We ran r²SCAN on Cs₄NaPbNS₃ in P-1 (remark: the magnetic order is undecided) and found that its largest atomic moment is 0.09 μB, its magnetisation is 0.00 T and its size of the spin polarisation at Fermi level is 15 %.

When TiTa₂AgZnSn₂Ge in C2 is calculated with r²SCAN (remark: the magnetic order is undecided), the largest atomic moment is 0.49 μB, the magnetisation is 0.00 T, the size of the spin polarisation at Fermi level is 0.00 % and the lead of parallel spins over the best other order is -2 meV per magnetic atom.

When Sc4B in P-6m2 is calculated with r²SCAN (remark: the magnetic order is undecided), the largest atomic moment is 0.46 μB, the magnetisation is 0.27 T, the size of the spin polarisation at Fermi level is 13 % and the lead of parallel spins over the best other order is 0.0 meV per magnetic atom.

When MgCr₂As₂ in P4₂/nmc is calculated with r2SCAN+rVV10, the largest atomic moment is 3.07 μB, the magnetisation is 0.00 T, the size of the spin polarisation at Fermi level is 0.00 % and the lead of parallel spins over the best other order is -86 meV per magnetic atom.

We ran r²SCAN on Sr₃RuO₅ in Pnma and found that its largest atomic moment is 1.88 μB, its magnetisation is 0.00 T and its lead of parallel spins over the best other order is -37 meV per magnetic atom.

When Fe₂SBr₂ in C2/m is calculated with r2SCAN+rVV10, the largest atomic moment is 3.42 μB and the magnetisation is 0.00 T.

When CrHf3N5 in Cmc21 is calculated with r²SCAN, the largest atomic moment is 2.32 μB, the magnetisation is 0.00 T and the lead of parallel spins over the best other order is -87 meV per magnetic atom.

We ran r²SCAN on V₂Tc₈Mn₆Ru₈AlSi₇ in Fm-3m and found that its largest atomic moment is 2.79 μB, its magnetisation is 0.00 T, its size of the spin polarisation at Fermi level is 0.00 % and its lead of parallel spins over the best other order is -43 meV per magnetic atom.

When Co₆Pt₂C in Fm-3m is calculated with r²SCAN, the largest atomic moment is 1.66 μB, the magnetisation is 1.18 T, the size of the spin polarisation at Fermi level is 54 % and the lead of parallel spins over the best other order is 42 meV per magnetic atom.

When TcClF₃ in P6₃/m is calculated with r2SCAN+rVV10, the largest atomic moment is 1.50 μB, the magnetisation is 0.00 T and the lead of parallel spins over the best other order is -46 meV per magnetic atom.

We ran r2SCAN+rVV10 on FeRuP3 in Cmc21 and found that its largest atomic moment is 0.95 μB, its magnetisation is 0.00 T, its size of the spin polarisation at Fermi level is 0.00 % and its lead of parallel spins over the best other order is -42 meV per magnetic atom.

When Ta₂Mn₂Fe₂Si₅ in Ibam is calculated with r²SCAN, the largest atomic moment is 2.42 μB, the magnetisation is 0.00 T, the size of the spin polarisation at Fermi level is 0.00 % and the lead of parallel spins over the best other order is -37 meV per magnetic atom.

When V₂FeIr in Pmmm is calculated with r²SCAN (remark: the magnetic order is undecided), the largest atomic moment is 3.00 μB, the magnetisation is 0.66 T, the size of the spin polarisation at Fermi level is 0.00 % and the lead of parallel spins over the best other order is 0.0 meV per magnetic atom.

When MgCrC₂O₆ in C2/m is calculated with HSE06+D3, the largest atomic moment is 2.45 μB, the magnetisation is 0.00 T and the lead of parallel spins over the best other order is -5 meV per magnetic atom.

When NbTeF₂ in P4/mmm is calculated with r2SCAN+rVV10 (remark: the magnetic order is undecided), the largest atomic moment is 0.63 μB, the magnetisation is 0.14 T, the size of the spin polarisation at Fermi level is 5 % and the lead of parallel spins over the best other order is 0.0 meV per magnetic atom.

When Ca₃Co₅Al₂Si₅ in Pmm2 is calculated with r²SCAN, the largest atomic moment is 0.60 μB, the magnetisation is 0.00 T, the size of the spin polarisation at Fermi level is 0.00 % and the lead of parallel spins over the best other order is -7 meV per magnetic atom.

When TiCr2Ir3 in C2/m is calculated with r²SCAN, the largest atomic moment is 2.66 μB, the magnetisation is 0.00 T, the size of the spin polarisation at Fermi level is 0.00 % and the lead of parallel spins over the best other order is -199 meV per magnetic atom.

When Ca2MnAl3 in R-3m is calculated with r²SCAN, the largest atomic moment is 3.86 μB, the magnetisation is 0.00 T, the size of the spin polarisation at Fermi level is 0.00 % and the lead of parallel spins over the best other order is -73 meV per magnetic atom.

When WMoO5 in P21/c is calculated with r2SCAN+rVV10 (remark: the magnetic order is undecided), the largest atomic moment is 0.15 μB and the lead of parallel spins over the best other order is 0.0 meV per magnetic atom.

When TaVC₂ in R-3m is calculated with r²SCAN, the largest atomic moment is 0.57 μB, the magnetisation is 0.00 T, the size of the spin polarisation at Fermi level is 0.00 % and the lead of parallel spins over the best other order is -11 meV per magnetic atom.

We ran r²SCAN on VCoP in Pnma and found that its largest atomic moment is 1.23 μB, its magnetisation is 0.00 T, its size of the spin polarisation at Fermi level is 0.00 % and its lead of parallel spins over the best other order is -33 meV per magnetic atom.

When CoPd₂ZrO₆ in Imma is calculated with r2SCAN+U, the largest atomic moment is 2.58 μB, the magnetisation is 0.00 T and the lead of parallel spins over the best other order is -6 meV per magnetic atom.

We ran r²SCAN on MnGaSi in I4/mmm and found that its largest atomic moment is 2.44 μB, its magnetisation is 0.62 T, its size of the spin polarisation at Fermi level is 45 % and its lead of parallel spins over the best other order is 26 meV per magnetic atom.

We ran r²SCAN on Y4Co19Ir in P-6m2 and found that its largest atomic moment is 1.90 μB, its magnetisation is 1.09 T, its size of the spin polarisation at Fermi level is 67 % and its lead of parallel spins over the best other order is 68 meV per magnetic atom.

When Cu₃Be₂O₅ in P4₂/mmc is calculated with HSE, the largest atomic moment is 0.70 μB, the magnetisation is 0.00 T and the lead of parallel spins over the best other order is -9 meV per magnetic atom.

We ran r²SCAN on ThMn₂Al₂ in I4/mmm and found that its largest atomic moment is 3.72 μB, its magnetisation is 0.00 T, its size of the spin polarisation at Fermi level is 0.00 % and its lead of parallel spins over the best other order is -182 meV per magnetic atom.

We ran r2SCAN+U on Ni3InIO8 in R-3m and found that its largest atomic moment is 1.68 μB, its magnetisation is 0.00 T and its lead of parallel spins over the best other order is -4.4 meV per magnetic atom.

When Zn2Nb2Te5 in P1 is calculated with r2SCAN+rVV10 (remark: the magnetic order is undecided), the largest atomic moment is 1.15 μB, the magnetisation is 0.00 T, the size of the spin polarisation at Fermi level is 2 % and the lead of parallel spins over the best other order is -19 meV per magnetic atom.

We ran r²SCAN on BaV₃NS₄ in P2₁/c and found that its largest atomic moment is 1.63 μB and its magnetisation is 0.00 T.

When Hf₂NbFe in P4/nmm is calculated with r²SCAN (remark: the magnetic order is undecided), the largest atomic moment is 1.58 μB, the magnetisation is 0.19 T, the size of the spin polarisation at Fermi level is 10 % and the lead of parallel spins over the best other order is 1 meV per magnetic atom.

We ran r2SCAN+U on Mn₄TiTc₃O₁₂ in R3c and found that its largest atomic moment is 4.13 μB, its magnetisation is 0.00 T and its lead of parallel spins over the best other order is -130 meV per magnetic atom.

We ran r²SCAN on Ti₁₃Mn₅Cu₆O₄ in R-3m and found that its largest atomic moment is 3.19 μB, its magnetisation is 0.08 T, its size of the spin polarisation at Fermi level is 0.00 % and its lead of parallel spins over the best other order is -71 meV per magnetic atom.